r2SCAN molecular dynamics run on initially bare Si(100), with buckled dimers (p(2×2)), after adding 10.2 Cl per nm², one impact of a neutral 35 eV Ar atom, incident along the normal, aimed at a point 0.1 Å from the middle of the widest gap between the top atoms, on a line that passes 0.29 Å from Cl 1.1 Å below the top and 0.60 Å from Si 3.0 Å below the top, slab at 0 K, depths below the host's highest atom, negative above it (remark: one trajectory, not a mean) finished: depth of the impinging particle after 1 fs of simulation time = -2.55 Å, depth of the impinging particle after 6 fs of simulation time = -1.90 Å, depth of the impinging particle after 11 fs of simulation time = -1.25 Å, depth of the impinging particle after 16.3 fs of simulation time = -0.61 Å, depth of the impinging particle after 21.5 fs of simulation time = -0.12 Å, depth of the impinging particle after 24.8 fs of simulation time = 0.05 Å
RPBE on r2SCAN geometries run on Cu (Fm-3m), substitutional beryllium impurity (Be_Cu) (remark: not checked against measurements) finished: solution energy of Be relative to bulk Be = 0.12 eV
PBEsol on r2SCAN geometries run on TaSi2 (P6_222), gallium diffusing by the vacancy mechanism, on the Si sublattice, in a pair with one Si vacancy (remark: not checked against measurements) finished: vacancy–solute binding energy, positive for attraction = 0.01 eV
optB88-vdW on rev-vdW-DF2 geometries run on unpassivated (110) face of rutile-structured SnO2, ordered monolayer of the thiol C12H10S (R-SH → RS* + H*, R = biphenyl-4-yl, H* on a surface anion) (remark: not checked against measurements; sensitive to the slab's thickness; a small difference, which magnifies errors) finished: differential reaction energy per molecule from 2.33 to 3.11 molecules/nm² (negative = favorable) = -1.8 eV, differential reaction energy per molecule from 3.11 to 4.66 molecules/nm² (negative = favorable) = -1.3 eV